formula & system & theory & minimum Sc-Mo internuclear distance [Å] & Bader charge qB of the Sc impurity [e] & extra boundary-normal displacement of the grains compared with the clean boundary (positive = expansion) [Å] \\
\hline
Sc at the Σ9 (221)[1-10] symmetric tilt grain boundary in bcc Mo & substitutional solute on the Mo site, 1.12 atoms nm⁻² & r2SCAN & 2.80 & 1.49 & 0.03 \\